Q: What does DFT-HSE06 give for an O vacancy in a stack of monoclinic HfO2(001) between Ti3AlC(001) electrodes (4.3 Å from the electrode's outer plane at interface 2, in the monoclinic HfO2, at a site bonded to 4 Hf, 7.5×10¹³ per cm²) (remark: one site in one model; includes a false magnetism of the electrode; not checked against measurements)?
A: The formation energy with EF at the electrode Fermi level, relative to O2 molecules is 6.30 eV, the O scavenging energy, site to electrode interstitial (negative if favorable) is 2.31 eV, the energy cost of moving oxygen from this site into an existing carbon vacancy in the electrode (negative when favourable) is 1.03 eV and the O transfer energy from this site to the nearer interface (negative = favourable) is 0.99 eV.

Q: What does DFT-HSE06 give for C on O's site in a stack of amorphous Al2O3 between Ru(0001) electrodes (8.7 Å from the electrode's outer plane at interface 1, in the amorphous Al2O3, at a site bonded to 3 Al, 10.5×10¹³ per cm²) (remark: one site in one model; the defect moves or rebonds away from this site; includes another atom's leaving its site; includes a wider rearrangement of the stack; includes a false magnetism of the electrode; far spins add noise; not checked against measurements)?
A: The formation energy at the electrode Fermi level, referenced to graphite and molecular O2 is 6.97 eV.

Q: What does DFT-HSE06 give for interstitial O in a stack of amorphous Al2O3 between TiN(001) electrodes (2.1 Å inside the electrode from interface 1, 8.6×10¹³ per cm²) (remark: one site in one model; the defect moves or rebonds away from this site; includes a wider rearrangement of the stack; its own relaxation would lower it; not checked against measurements)?
A: The formation energy with EF at the electrode Fermi level, relative to O2 molecules is -0.23 eV.

Q: What does DFT-PBEsol give for H on O's site in a stack of amorphous Ta2O5 between TiN(001) electrodes with 5.2 more O per nm² (2.3 Å from the electrode's outer plane at interface 1, at a site bonded to 1 Ta + 1 Ti, 8.6×10¹³ per cm²) (remark: one site in one model; the defect moves or rebonds away from this site; includes a wider rearrangement of the stack; not checked against measurements)?
A: The defect formation energy, EF set by the metal electrode, μ from the total energies of the H2 and O2 molecules is 3.32 eV.

Q: What does DFT-r2SCAN give for La on Ti's site in a stack of amorphous HfO2 between TiN(001) electrodes with 5.2 more O per nm² (1.2 Å from the electrode's outer plane at interface 1, at a site bonded to 5 N + 1 O, 8.6×10¹³ per cm²) (remark: one site in one model; includes a wider rearrangement of the stack; not checked against measurements)?
A: The ΔE_form (Fermi level of the electrode, dhcp La and hcp Ti reference phases) is -0.25 eV.